DFT results

[r²SCAN on HSE06 geometries] diamond cubic Si [Fd-3m], Au_{Si}-F_{i} complex, charge 0, spin 1, about Cs symmetry, nucleus: Si with 4 Si at 2.34 to 2.36 Å, 3.74 Å from the atom with the most spin (remark: the ground state is unsure): net spin on the atom (in its Voronoi cell) = 0.044 electrons
[DD-RSH-CAM] 4H-SiC, Rh_{C} center, on the 2a site with 4 Si neighbours at a mean 1.89 Å: highest stable charge = 1 e, lowest stable charge = -1 e
[PBE0-D3(BJ) on r²SCAN+rVV10 geometries] fluorinated silicate glass (SiOF) containing 7 at.% F (Si36F8O68 cell), reaction Si-F + NH3 → Si-NH2 + HF of one molecule with one Si-F bond, at one 1.58 Å bond picked for a low transition state, with the attacked Si bonded to F at 1.58, O at 1.60, O at 1.61 and O at 1.62 Å, and the leaving F to Si at 1.58 Å, the 2nd of 2 such (remark: the same calculation in r2SCAN+rVV10 missed its lab check on reaction energies; the glass is a bond-switching model): reaction energy (from the free gas and the empty glass, with the by-product removed to the gas, negative if favourable) = 0.64 eV
[transition-state theory on RPBE with r²SCAN+rVV10's prefactor] a single Au adatom at an A step (with a square microfacet) of Cu(111) (remark: the same calculation in r2SCAN+rVV10 missed its lab check on barriers; the prefactor is assumed, and may be tenfold off): rate per path of descending the step by exchange (25 °C) = 540000 s⁻¹, rate per path of descending the step by exchange (100 °C) = 1e+07 s⁻¹, rate per path of descending the step by exchange (250 °C) = 2.8e+08 s⁻¹, rate per path of descending the step by exchange (400 °C) = 1.8e+09 s⁻¹